{"compound": "amorphous HfO2 with 6.7×10¹⁴ OH/cm²", "system": "reaction O-H* + HfCpCl3 → O-HfCl3* + CpH (HfCpCl3 = trichloro(cyclopentadienyl)hafnium) at a full inhibitor layer of aniline (bound by aniline + OH* → C6H6N* + H2O; 4.2 per nm²), cell footprint 1.19 nm²", "method": "optB88-vdW//r2SCAN+rVV10", "remark": "not checked against measurements; a surface atom is drawn up, over an unknown barrier; from a constrained structure, not a true saddle; one patch of a glass that a learned potential made; the inhibitors move aside, over an unknown barrier", "transition-state energy (relative to the separated reactants) [eV]": 2.91, "activation barrier (from the adsorbed state) [eV]": 3.67, "shift of the transition-state energy by the inhibitor (inhibited less uninhibited surface, each at its best site) [eV]": 4.08}
{"compound": "clean W(110) surface", "system": "reaction Hf(NMe2)4 → Hf(NMe2)3* + NMe2* (Hf(NMe2)4 = tetrakis(dimethylamido)hafnium) at a full inhibitor layer of acetone (bound by acetone → C3H5O* + ½ H2; 4.7 per nm²), less one molecule per cell,, cell footprint 1.48 nm²", "method": "r2SCAN+rVV10", "remark": "not checked against measurements; from a constrained structure, not a true saddle", "transition-state energy (relative to the separated reactants) [eV]": 0.04, "activation barrier (from the adsorbed state) [eV]": 0.99, "shift of the transition-state energy by the inhibitor (inhibited less uninhibited surface, each at its best site) [eV]": 3.62}